First-principles data

PBEsol ΔSCF on r2SCAN+rVV10 geometries predicts that a C atom (in C8H23OSb2Si2; bonded to 3 H and Si; one of 6 alike) of the adsorbed product of the step O-Sb(OEt)2* + Sb(SiMe3)3 → O-Sb(OEt)(Sb(SiMe3)2)* + SiMe3(OEt) (earlier: Sb(OEt)3 binds at O-H and loses OEt as EtOH) on α-cristobalite SiO2(101) with 4.9 single silanols per nm² (coverage 0.61 per nm²) (remark: not checked against measurements; the product may have lower forms; less sure, as electrons probably drifted into a level that the hole pulls down) has a core-level C 1s binding-energy shift (relative to C bonded to 3 H and Si in gaseous Sb(SiMe3)3) of 0.29 eV.
rev-vdW-DF2 gives the band of the Ga-O stretch of O bonded to Ga and Si (mixed with the Si-O stretch of O bonded to Ga and Si; one mode per cell) at the reacting site after the step O-H* + SiH3(NiPr2) → O-SiH3* + HNiPr2 on a-InGaZnO4 terminated by OH at an areal density of 6.9 nm⁻² (1.2 nm² surface cell) (remark: such values missed their lab check in r2SCAN+rVV10; one small patch, and a learned potential made the glass; the product may have lower forms) a harmonic frequency of 502 cm^-1.
DD-r2SCAN gives interstitial H in θ-Al2O3 (space group C2/m) (net spin 1 μB at charge 0 and 0 μB at charge -1) (remark: one charge is never the lowest (negative U)) an E(0/−) - E_VBM of 4.44 eV and an E_CBM - E(0/−) of 4.22 eV.
LDA on r2SCAN+rVV10 geometries predicts that a zero-bias junction of FE Hf0.5Zr0.5O2(001) (Pca2_1) with O-terminated RuO2(100) on both sides (8 cation planes thick, ordered alloy, rutile RuO2 strained to fit the film, abrupt single-domain model, polarization counted from cubic fluorite, with 1/2 O added and 1/2 H added for each outermost cation at its top interface, polarized toward the top interface) (remark: the same calculation in HSE06 missed its lab check; sensitive to spin) has an electron Schottky barrier height with polarization pointing away from the interface of 3.18 eV, an n-type Schottky barrier with polarisation pointing towards the interface of 3.30 eV, a hole Schottky barrier height with polarization pointing away from the interface of 0.86 eV and a depth of the valence-band maximum below the electrode Fermi level (P toward the interface) of 0.74 eV.
DD-r2SCAN gives C on O's site next to Y on Hf's site in HfZrO4 (space group Pc) (an ordered alloy, in its lowest form at each charge) (remark: not checked against measurements) a relaxation volume for q = +1, EF at the VBM of 11.0 Å³, a relaxation volume ΔV_rel of the +1 charge state, Fermi energy at the conduction band edge of 13.2 Å³, a gradient of formation energy against tensile biaxial strain, (001) plane, charge +1, p-type limit (EF at VBM) of -260 meV/% and a first derivative of the defect formation energy with respect to tensile strain, [100] uniaxial stress, q = +1, Fermi level pinned at the top of the valence band of -22 meV/%.
PBEsol on r2SCAN geometries predicts that Ir diffusion by exchange with a vacancy in tetragonal WSi2 (space group I4/mmm, No. 139) (substituting for W, as a complex with a vacant W site) (remark: not checked against measurements; an upper bound; activation energies built on it missed their lab check) has a migration energy in the (001) plane of 6.64 eV, an Em (3D), upper bound of 8.91 eV and a peak energy of the highest impurity–vacancy exchange step, measured from the most strongly bound impurity–vacancy pair of 4.21 eV.
ωB97M-V/SMD//B3LYP-D4 predicts that aqueous In-As scission with HF as the etching species (In(OH)2(H2O)-AsH2 cluster for InAs) (alternative path (not the lowest found) with the incoming ligand adding to the metal first, 2 extra explicit waters, 1 M etchant) (remark: this method missed its lab check; rough, as a constrained structure stands in for a saddle; the metal has fewer neighbors than in many solids, so may react far more easily than its film; the metal may hold too few waters; ωB97M-V's barriers on metals are below measured ones) has a ΔG‡(25 °C, largest rise from reactants or any earlier minimum) of 103.2 kJ mol⁻¹.
DFT (r2SCAN) gives a near-interface V_O–F defect in the o-Hf0.5Zr0.5O2(100)/a-SiO2 stack (offset 0.3 Å from interface no. 2 toward the interior of the orthorhombic Hf0.5Zr0.5O2) (remark: one site in one model; the defect moves or rebonds away from this site; includes a wider rearrangement of the stack; not checked against measurements) a passivation energy referenced to molecular F2, negative when exothermic, with EF at mid-gap of orthorhombic Hf0.5Zr0.5O2 of -4.04 eV and a passivation reaction energy (negative if exothermic) from HF, releasing 1/2 H2 (Fermi level at mid-gap of orthorhombic Hf0.5Zr0.5O2) of -1.22 eV.
optB88-vdW//rev-vdW-DF2 gives Al(acac)(CH3)* on Ru(10-11) (acac: acetylacetonate) (remark: the same calculation in rev-vdW-DF2 missed its lab check) a formation energy (reference phases: Al(s), CH4(g), H2O(g), H2(g)) of 0.92 eV.
DFT (r2SCAN) predicts that Rh diffusion by exchange with a vacancy in cubic Ta (space group Im-3m, No. 229) (substituting for Ta, as a complex with a vacant Ta site) has a Bader charge on Rh in the most stable configuration of -1.59 e, a magnetic moment of the rhodium atom in the minimum-energy configuration of 0 μB, a ΔV_rel (ground state) of -13.2 Å³ and a shortest Rh-Ta distance in the lowest-energy state of 2.81 Å.
r2SCAN+rVV10 gives polar orthorhombic (Pca21) ZrO2 with Sr on 3.12% of the cation sites and W on 3.12% of the cation sites (stress-free, one quasi-random Zr30SrWO64 cell, uniform polarization reversal with oxygen crossing the cation planes, through Pbcm) a mean anion–cation relative displacement of 0.707 Å and an average effective charge carried by an anion during switching of -2.03 e.
rev-vdW-DF2 predicts that the band of the Si-H stretch of SiH bonded to three Si (mixed with the As-H stretch of AsH2 bonded to Ge; 2 modes per cell) at the reacting site after the step AsH3(g) → AsH2* + H* (at two bonded surface atoms (bare Ge and bare Ge)) on otherwise H-covered Si(110) (1.3 nm² cell) (remark: not checked against measurements; the product may have lower forms) has an infrared intensity per cell for polarization perpendicular to the surface of 17 km/mol.
r2SCAN-D4/SMD//B3LYP-D4 gives the aqueous cleavage of the Si-O bond of Si-OH at a corner of the cube Si8O12, whose other corners bear H (a cluster model of SiO2) by water (3 further explicit waters, in pure water, associative path) (remark: this method missed its lab check) a relative Gibbs energy of the pre-reactive complex (25 °C, separated reactants as zero) of 10.8 kJ mol⁻¹, a Gibbs free energy change at 25 °C from the separated reactants to transition state 1 (Si-O bond-forming step) of 56.6 kJ mol⁻¹, a free energy of intermediate 1 (adduct) at 25 °C with respect to the separated reactants of 53.2 kJ mol⁻¹, a free energy of intermediate 2 (an adduct) with respect to the isolated reactants at 25 °C of 82.6 kJ mol⁻¹, a ΔG(INT3, adduct) vs. separated reactants at 25 °C of 50.2 kJ mol⁻¹ and a Gibbs free energy change at 25 °C on going from the separated reactants to transition state 4 (breaking of the Si-O bond) of 57.6 kJ mol⁻¹.
DFT (PBEsol) predicts that vacancy-compensated La-doped Pca2₁ HfO2, La on 6.25% of cation sites and vacancies on 1.56% of O sites ((111) epitaxial film, +3% biaxial strain, alloy modeled by one Hf30La2O63 SQS) (remark: not checked against measurements) has a mean static relative permittivity at constant strain of 30.8, a static dielectric constant normal to the film at fixed strain of 28.7, an average high-frequency dielectric constant ε∞ of 5.07, a static k value along the long a-axis at fixed strain of 23.0, a b-axis static k value at fixed strain of 31.9 and an εc at fixed strain (static, polar axis) of 37.6.
HSE06 ΔSCF on r2SCAN geometries predicts that a Cu-on-Si substitution in zinc-blende SiGe (an ordered alloy, charge -3, atom: Si with 4 Ge at 2.39 to 2.41 Å, 3.9 Å from the defect) (remark: such values missed their lab check; one k-point can split like atoms by about 0.3 eV; the frozen core may make Si's shifts 10 to 20% too large) has a ΔEB(Si 2p) relative to the perfect crystal of -0.90 eV.
HSE06 on r2SCAN geometries gives a Zn atom (bonded to 4 O; 3.59 Å from the defect) at interstitial H (charge +1; as a hydroxyl; nearest metals Ga at 2.3 Å, Zn at 2.6 Å, Zn at 2.6 Å, Ga at 3.0 Å and Zn at 3.3 Å) in a-Ga-Zn-O (cation ratio Ga:Zn = 2:1) (remark: such values missed their lab check; a learned potential made the glass) a ⁶⁷Zn C_Q of -31.2 MHz.